Simulation summary

We ran PBE0-D3(BJ) on the gas-phase reaction Si(NMe2)3(hfac) → Si(NMe2)3 + hfac (hfac: hexafluoroacetylacetonato) and found that its d_min(Si-O) to the leaving ligand in the reactant is 1.706 angstrom, its largest Si-O separation between the centre and the leaving ligand in the reactant is 3.446 angstrom, its total Wiberg-Mayer bond order to the dissociating ligand is 0.59, its compliance-based force constant of the bond that breaks is 294 N/m, its Bader charge of the leaving ligand in the reactant is -0.89 e and its non-ZPE-corrected dissociation energy to fragments in their unrelaxed geometries is 506 kJ mol⁻¹.
We ran PBE0-D3(BJ) on the gas-phase reaction SiH3(hfac) → SiH3 + hfac (hfac: hexafluoroacetylacetonato) and found that its d_min(Si-O) to the leaving ligand in the reactant is 1.696 angstrom, its largest Si-O separation between the centre and the leaving ligand in the reactant is 2.670 angstrom, its total Wiberg-Mayer bond order to the dissociating ligand is 0.72, its compliance-based force constant of the bond that breaks is 324 N/m, its Bader charge of the leaving ligand in the reactant is -0.87 e and its non-ZPE-corrected dissociation energy to fragments in their unrelaxed geometries is 444 kJ mol⁻¹.
When the gas-phase reaction Si(NMe2)3(acac) → Si(NMe2)3 + acac (acac: acetylacetonato) is calculated with PBE0-D3(BJ), the d_min(Si-O) to the leaving ligand in the reactant is 1.676 angstrom, the largest Si-O separation between the centre and the leaving ligand in the reactant is 5.540 angstrom, the total Wiberg-Mayer bond order to the dissociating ligand is 0.66, the compliance-based force constant of the bond that breaks is 352 N/m, the Bader charge of the leaving ligand in the reactant is -0.85 e and the non-ZPE-corrected dissociation energy to fragments in their unrelaxed geometries is 473 kJ mol⁻¹.